First-principles data

YPdGa (P-62m) was studied in r²SCAN, where its CIELAB lightness L* equals 74, its CIELAB a* equals 1, its b* coordinate in CIELAB colour space equals -1 and its CIELAB chroma equals 1.
Within r²SCAN, Hf6RhTe2 (P-62m) is found to have a formation energy of -0.6 eV per atom.
La7RhPt4 (Cm) was studied in r²SCAN, where its stiffness matrix element C44 equals 6.2 GPa, its stiffness matrix element C55 equals 15.3 GPa, its stiffness matrix element C66 equals 25.5 GPa, its stiffness matrix element C15 equals -0.3 GPa, its stiffness matrix element C25 equals 2.1 GPa and its stiffness matrix element C35 equals 4.0 GPa.
Within r²SCAN, Sr3Ag2O5 (Immm) is found to have a plasma frequency of 2.93 eV, a Fermi-surface rms average of vF of 5.09 ×10⁵ m/s, a ρλ of 34.6 ×10⁻¹⁶ Ω m², a lowest plasma frequency ωp of 0.43 eV, a Drude plasma energy (maximum over directions) of 5.01 eV and an electrical resistivity times electron mean free path (ρ·λ) for transport along the best axis of 12.1 ×10⁻¹⁶ Ω m².
6H-CaAlSi was studied in r²SCAN, where its Al–Si nearest-neighbor distance equals 2.42 Å, its Ca–Al nearest-neighbor distance equals 3.17 Å and its Ca–Si nearest-neighbor distance equals 3.19 Å.
AgPd6Se8 (R-3) was studied in r²SCAN, where its real part of the dielectric constant at a wavelength of 633 nm equals -1.4 and its absorptive part ε2 of the complex permittivity for 633 nm light equals 19.
Within r2SCAN+SOC, AgTiPS5 (P-1) is found to have a valence-band spin splitting Δv of 0.00 meV, a valence-band spin-splitting constant of 0.00 eV Å, a SOC-induced conduction-band spin splitting of 0.00 meV and a spin-splitting parameter α of the conduction band of 0.00 eV Å.
Cu2Mn(PO4)2 (P1) was studied in r2SCAN+U shifted to the HSE06 gap, where its threshold energy for direct absorption of 1 per micrometer equals 2.79 eV, its calculated absorption onset relative to the band gap equals 0.03 eV, its threshold energy for direct absorption of 10 per micrometer equals 2.80 eV, its direct absorption coefficient at 589 nm equals 0.00 per μm and its ideal solar cell efficiency for a 0.5 μm thick absorber with direct absorption only equals 6.5 %.
Within r²SCAN, Ga2Al (P4/mmm) is found to have an absolute value of eQV_zz/h at the aluminum nucleus of 0.735 MHz and a highest-frequency Al NQR line of 0.220 MHz.
Rh3In4 (R-3m) was studied in r²SCAN, where its electronic density of states at the Fermi level N(EF) equals 0.47 per eV per atom.
CaBi2Al2O7 (R32) was studied in r²SCAN, where its Al–O nearest-neighbor distance equals 1.75 Å, its Bi–O nearest-neighbor distance equals 2.08 Å and its Ca–O nearest-neighbor distance equals 2.43 Å.
Within r²SCAN, Ba2Pd4InGe (P-3m1) is found to have an absolute value of eQV_zz/h at the indium nucleus of 308 MHz, a highest-frequency In NQR line of 51.3 MHz, a principal EFG component Vzz at the Ge site of 8.04 ×10²¹ V/m², a η of the EFG at Ge of 0.00, an absolute value of eQV_zz/h at the germanium nucleus of 38.1 MHz and a highest-frequency Ge NQR line of 6.35 MHz.